Computed values

With r2SCAN, we obtain for the Mössbauer signal from 189Os nuclei in Rb₂OsF₆ (P-3m1) a quadrupole coupling (Os) of 27.08 mm/s, a field gradient Vzz (Os) of 38.0 ×10²¹ V/m² and a field gradient's asymmetry (Os) of 0.20.
Calculations on electrons as charge carriers in LaAgSb₂ (P4/nmm) with r2SCAN + SOC (remark: The undoped crystal's own electrons and holes change the coefficient by 10 μV/K or more up to 10²¹ per cm³ at 300 K, up to 10²¹ at 600 K and up to 10²¹ at 900 K, and the second set's often at heavier doping and lower temperature too. Those values, of which some even have their sign reversed, hang on the overlap, and on giving electrons and holes the same relaxation time. r2SCAN can close a real gap) yield a Seebeck coefficient at 300 K (doping 1e+18 per cm³) of -18 μV/K, a Seebeck coefficient at 300 K (doping 1e+19 per cm³) of -18 μV/K, a Seebeck coefficient at 300 K (doping 1e+20 per cm³) of -15 μV/K and a Seebeck coefficient at 300 K (doping 1e+21 per cm³) of 1 μV/K.
With r2SCAN, we obtain for VCrCoIr (Pmmm) a field gradient Vzz (Ir) of -9.14 ×10²¹ V/m², a field gradient's asymmetry (Ir) of 0.38, a quadrupole coupling size (Ir) of 180 MHz and a highest NQR line (Ir) of 92.3 MHz.
Calculations on Ti₃PdPt₂In₂Al (Amm2) with r2SCAN yield a field gradient Vzz (Pt) of 19.2 ×10²¹ V/m² and a field gradient's asymmetry (Pt) of 0.36.
With r2SCAN+U+rVV10, we obtain for Mn(SO4)2 (C2/m) (at 300 K) a lattice thermal conductivity of 5.5 W/(m K), an isotopically pure lattice thermal conductivity of 5.5 W/(m K), a lattice thermal conductivity in 100 nm grains of 4.5 W/(m K), a lattice thermal diffusivity of 2.6 mm²/s and a heat capacity weighted anharmonic linewidth percent of frequency of 1.5.
With r2SCAN + SOC, we obtain for FeCoAlGe (P4mm) a magnetic anisotropy constant of 0.076 MJ/m³ and a magnetic anisotropy energy of 0.022 meV per magnetic atom.
With HSE06 + SOC, we obtain for CsGa₇ (R-3m) a undoped Seebeck coefficient (300 K) of -35 μV/K.
With r2SCAN+rVV10 shifted to the HSE06 gap, we obtain for C₁₇H₈F₃N₅ (P-1) a direct absorption at 589 nm of 20 per μm.
Calculations on the Wᵢ defect in t-ZrO₂ with r2SCAN with HSE06 band edges (remark: further charges may be stable) yield a transition level above valence band (+6/+4) of 2.78 eV, a transition level below conduction band (+6/+4) of 2.92 eV, a transition level above valence band (+4/+2) of 2.97 eV and a transition level below conduction band (+4/+2) of 2.74 eV.
Calculations on TaMnFeGe (F-43m) with HSE06 + SOC yield a undoped Seebeck coefficient (600 K) of -426 μV/K and a undoped Seebeck coefficient (900 K) of -299 μV/K.
With r2SCAN, we obtain for W3Ta on amorphous SiO2 (remark: a learned potential made the glass) a unrelaxed work of separation of 1.925 J/m².
With r2SCAN+rVV10, we obtain for Pm-3m MgAg(100) on P3121 GeO2(10-11) (remark: this method failed a lab check: work of separation) a work of separation of 2.12 J/m².
With r2SCAN, we obtain for EuAuIn₂ (Cmcm) a field gradient Vzz (Au) of -5.16 ×10²¹ V/m² and a field gradient's asymmetry (Au) of 0.93.
With r2SCAN with HSE06 band edges, we obtain for the Kᵢ defect in KTlO₂ (R-3m) a transition level above valence band (+1/0) of 2.05 eV and a transition level below conduction band (+1/0) of 0.03 eV.
With r2SCAN + SOC, we obtain for V3Ag (Cmmm) a magnetic anisotropy constant of 0.072 MJ/m³ and a magnetic anisotropy energy of 0.013 meV per magnetic atom.
Calculations on MoRh₂Pt₂ (C2/m) with r2SCAN yield a field gradient Vzz (Pt) of -3.31 ×10²¹ V/m² and a field gradient's asymmetry (Pt) of 0.03.
With r2SCAN, we obtain for Sr₈AgSn₂ (C2/m) a mean Bader charge (Sr) of 1.02 e, a mean Bader charge (Ag) of -2.87 e and a mean Bader charge (Sn) of -2.66 e.
Calculations on TeS (P1) (at 300 K) with r2SCAN+rVV10 yield a median speed (heat carriers) of 1.7 km/s.
Calculations on CrCu₃Au₁₂ (P4/mmm) with r2SCAN + SOC yield a magnetic anisotropy constant of 0.26 MJ/m³ and a magnetic anisotropy energy of 0.43 meV per magnetic atom.
Calculations on Sc2PtCuGa4 (Amm2) with r2SCAN yield a field gradient Vzz (Pt) of 13.8 ×10²¹ V/m² and a field gradient's asymmetry (Pt) of 0.11.
Calculations on BaPt₂Al₉ (I4₁/amd) with r2SCAN yield a field gradient Vzz (Pt) of 7.70 ×10²¹ V/m² and a field gradient's asymmetry (Pt) of 0.87.
With r2SCAN with HSE06 band edges, we obtain for the V(Zr) defect in BaZrN₂ (P4/nmm) a transition level above valence band (0/-3) of 1.24 eV and a transition level below conduction band (0/-3) of 0.83 eV.
With r2SCAN+U+rVV10, we obtain for Mn(CO₃)(O₂) (P1) a mean electron effective mass of 5.20 m_e.
With r2SCAN, we obtain for BaAuZnGe₂ (I-4m2) an elastic constant (C12) of 34.2 GPa and an elastic constant (C44) of 15.2 GPa.